First-principles data

The (010) surface of YSc5P6 [C2/m] (11.3 Å film) was studied in r²SCAN, where its workfunction equals 4.3 eV.
The (100) surface of CoCuAl [P21/m] (15.4 Å film) was studied in vdW-DF-cx, where its workfunction equals 4.5 eV.
Within DFT-LDA, a neutral P-on-S antisite (P_S) (site 2 of 3) in a sheet of AgP2VS6 (periodic cell with 20 atoms) (remark: not the ground state; doubtful) is found to have a workfunction of 5.6 eV.
A (110) slab of Mg2Au3Bi [P4/mmm] (t_film = 7.1 Å) was studied in HSE12s (remark: doubtful), where its workfunction equals 4.1 eV.
The (100) surface of CoCrAs2 [Pmn21] (6.9 Å film) was studied in DFT-LDA, where its workfunction equals 4.9 eV.
A (100) slab of Zr2Te [C2/m] (t_film = 22.8 Å) was studied in DFT-LDA, where its workfunction equals 4.3 eV.
Within r²SCAN, a (010) slab of Sr2Ga2Ge [C2/m] (t_film = 6.3 Å) is found to have a workfunction of 3.0 eV.
The (10-10) surface of V2Ru [P-3m1] (10.7 Å film) was studied in r²SCAN, where its workfunction equals 3.9 eV.
Within GGA-PBEsol, a (10-10) slab of HfTaN2 [P-3m1] (t_film = 5.2 Å) is found to have a workfunction of 4.2 eV.
A (001) slab of VIr2 [I41/amd] (t_film = 5.8 Å) was studied in v2-sregTM, where its workfunction equals 5.2 eV.
A (11-20) slab of V4AuSiC2 [P-6m2] (t_film = 7.3 Å) was studied in HSE, where its workfunction equals 4.0 eV.
Within r²SCAN, a (0001) slab of Sc6Sn2O [P-3m1] (t_film = 5.1 Å) is found to have a workfunction of 3.8 eV.
Within r2SCAN+SOC, a Mo dopant on a Ta site (MoTa) in a sheet of PtTa2Se6 (1/6 substitution) (remark: doubtful) is found to have a workfunction of 5.1 eV.
Within optB88-vdW, a (110) slab of Ba3LaAg4 [P4/mmm] (t_film = 5.6 Å) is found to have a workfunction of 1.5 eV.
Within DFT-LDA, a film with its surfaces parallel to the (100) planes of HfCuSi2 (~7 Å thick, outermost Cu replaced by Ni) is found to have a workfunction of 4.3 eV.
A (100) slab of Ba2Pt2In [C2/c] (t_film = 10.1 Å) was studied in DFT-LDA, where its workfunction equals 1.6 eV.
The (110) surface of MgMnAu2 [P4/mmm] (9.1 Å film) was studied in r²SCAN, where its workfunction equals 4.3 eV.
Within HSE, a (0001) slab of Fe3Ni [R-3m] (t_film = 6.5 Å) is found to have a workfunction of 3.6 eV.
A (110) slab of Ti4MoBi [C2/m] (t_film = 12.9 Å) was studied in v2-sregTM, where its workfunction equals 4.0 eV.
The (10-10) surface of Sc3Pt4In [R-3m] (6.6 Å film) was studied in vdW-DF3-opt2, where its workfunction equals 3.9 eV.
Within HSE12s, the (101) surface of Au2Sn [I4/mmm] (13.6 Å film) is found to have a workfunction of 4.4 eV.
A Mg dopant on an Ag site (MgAg) in a sheet of AgAuCl4 (1/6 substitution) was studied in GAM, where its workfunction equals 6.0 eV.
Within r²SCAN, the (111) surface of MoZn3 [Pm-3m] (4.4 Å film) is found to have a workfunction of 4.4 eV.
A (10-10) slab of Sc3AgIn2 [P-3m1] (t_film = 4.3 Å) was studied in HSE, where its workfunction equals 3.5 eV.